Simulation summary

Crystal & Space group & Theory & Remark & Result & measured \\
\hline
SnNiPt$_2$ & P4/mmm, #123 & r²SCAN & - & L* 85; CIELAB red-green coordinate a* -2; b* coordinate in CIELAB colour space 7; CIELAB chroma C* 7 & - \\
ReTiCe$_2$N$_6$ & P2$_1$/c, #14 & r²SCAN & - & 5d orbital population per Re atom (occupied states) 4.2; band center ε_5d − E$_F$ of occupied Re states -5.29 eV; 2p orbital population per N atom (occupied states) 3.9; band center ε_2p − E$_F$ of occupied N states -3.58 eV & - \\
AlGa$_4$Ag$_3$La$_2$ & P$\bar{4}$m2, #115 & r²SCAN & - & 4s orbital population per Ga atom (occupied states) 1.2; band center ε_4s − E$_F$ of occupied Ga states -6.42 eV; 4p orbital population per Ga atom (occupied states) 2.3; band center ε_4p − E$_F$ of occupied Ga states -2.57 eV; 3p orbital population per Al atom (occupied states) 2.1; band center ε_3p − E$_F$ of occupied Al states -3.38 eV & - \\
Al$_3$Cu$_2$La$_2$ & C2/m, #12 & r²SCAN & metallic, and in good metals electrons carry most of the heat & ratio of bulk to shear moduli (K/G) 1.89; longitudinal wave velocity 4.86 km/s; shear wave velocity 2.71 km/s; Debye sound velocity v$_D$ 3.01 km/s; T$_{Debye}$ 327 K; lower limit of lattice thermal conductivity 0.76 W/mK & - \\
SnZr$_2$GeTe$_2$ & P$\bar{4}$m2, #115 & r²SCAN & - & V/N 23 Å^3/atom & - \\
C19H18N2O & Cc & r²SCAN+rVV10 & - & 2p orbital population per C atom (occupied states) 2.8; barycentre of the filled part of the C 2p band referenced to the valence band edge E$_v$ -5.34 eV; 1s orbital population per H atom (occupied states) 0.7; barycentre of the filled part of the H 1s band referenced to the valence band edge E$_v$ -6.33 eV; 2p orbital population per O atom (occupied states) 4.7; barycentre of the filled part of the O 2p band referenced to the valence band edge E$_v$ -3.58 eV & - \\
CuPd$_2$Fe & I4/mmm, #139 & r²SCAN & - & formation enthalpy -0.2 eV atom⁻¹ & - \\
MnInWO6 & P42nm & r²SCAN+U & - & opposite-spin valence band edge below the VBM 1.01 eV; E$_{CBM}$(opposite spin) − E$_{CBM}$ 0.85 eV & - \\
IrAsO$_4$ & I4$_1$md, #109 & r²SCAN & - & worst-axis ρ$_{0λ}$ 72.7 ×10⁻¹⁶ Ω m² & - \\
NiFe$_8$ & I4/mmm, #139 & r²SCAN & - & 11 component of the elastic stiffness tensor in Voigt notation 252 GPa; 12 component of the elastic stiffness tensor in Voigt notation 154 GPa; 13 component of the elastic stiffness tensor in Voigt notation 154 GPa; 33 component of the elastic stiffness tensor in Voigt notation 242 GPa; 44 component of the elastic stiffness tensor in Voigt notation 115 GPa; 66 component of the elastic stiffness tensor in Voigt notation 127 GPa & - \\
Ac3MnGa2O9 & C2/m & r²SCAN+U & - & average Bader volume per Mn atom 7.3 Å^3; average Bader volume per Ga atom 6.6 Å^3; average Bader volume per Ac atom 19.8 Å^3; average Bader volume per O atom 11.8 Å^3 & - \\
Sr3Ag7Al2 & R-3m & r²SCAN & - & bare conduction-electron plasma energy E$_p$ 3.49 eV; smallest principal Drude plasma energy ħω_p 3.41 eV; lowest bulk plasmon energy 8.47 eV; −Re(ε)/Im(ε) at a wavelength of 633 nm 1.5; total solar absorptance of an opaque surface 24 %; light transmittance τ$_v$ of a 10 nm layer 40 % & - \\
Fe2OF3 & C2 & r²SCAN+U & - & energy above the ground-state hull 38 meV atom⁻¹; mass per unit volume 4.42 g/cc & - \\
MgZnSe2 & Pmc21 & r²SCAN+rVV10 & - & effective mass of electrons 0.18 m_0 & - \\
AlNdO$_3$ perovskite & R$\bar{3}$c, #167 & r²SCAN & - & shear modulus μ 128 GPa; tensile modulus 318 GPa; ν 0.24; mass per unit volume 6.86 g/cc; K 207 GPa; elastic anisotropy index Aᵁ 0.42 & density 6.89 g/cm³ (perovskite, from unit-cell volume) \\
CuF$_2$ & Cmmm, #65 & r²SCAN+U & - & average Cu Bader charge 1.45 e; average F Bader charge -0.72 e & - \\